compound, system, theory, remark, result
a-InGaZnO (In:Ga:Zn = 2:3:1), "In atom (bonded to 6 O; 3.91 Å from the defect) at an O vacancy (charge 0; the missing O was bonded to 2 In and 2 Ga; nearest metals Ga at 1.7 Å, In at 1.9 Å, Ga at 2.6 Å, In at 2.7 Å and Ga at 3.6 Å)", r²SCAN, "such values missed their lab check, which had only other elements; a learned potential made the glass", ¹¹⁵In C_Q 143 MHz; EFG asymmetry parameter η 0.51
amorphous In-Zn mixed oxide with a molar In-to-Zn ratio of 2:1, "In atom (bonded to 5 O at 2.10 to 2.18 Å), defect-free quenched configuration #4", HSE06 on r²SCAN geometries, "such values missed their lab check, which had only other elements; a learned potential made the glass", ¹¹⁵In C_Q -146 MHz
amorphous In-Zn mixed oxide with a molar In-to-Zn ratio of 5:1, "In atom (bonded to 5 O and 1 H; to 5 O without the defect; 1.98 Å from the defect) at an O vacancy with one H 4.1 Å away (charge +1; as H on metal; the missing O was bonded to 4 In; the metals nearest to the vacant site are In at 2.2 Å, In at 2.3 Å, In at 2.5 Å, In at 2.7 Å and Zn at 2.9 Å)", r²SCAN, "such values missed their lab check, which had only other elements; a learned potential made the glass; the sign means little, as η is near 1", ¹¹⁵In C_Q 228 MHz; EFG asymmetry parameter η 0.98